Computed values

rev-vdW-DF2 on r2SCAN+rVV10 geometries predicts that the reaction Si-O + H2O → Si-OH + H-O of one molecule with one Si-O bond in low-density amorphous SiO<sub>2</sub> (via the lowest-energy TS located among the bonds studied) (remark: barely checked against measurements; the glass is a bond-switching model; probably about 0.2 eV too low, to judge by coupled cluster on molecules) has an activation barrier (from the molecule's lowest state beside the bond) of 0.95 eV.

r2SCAN+rVV10 predicts that the reaction Si-H* + SiCl4 → Si-Cl* + SiHCl3 on Si(100)-(2×1), with one H on each dimer atom (1.18 nm² cell) (remark: this method missed its lab check on barriers) has an activation barrier (from the adsorbed state) of 1.65 eV and a transition-state energy (relative to the separated reactants) of 1.35 eV.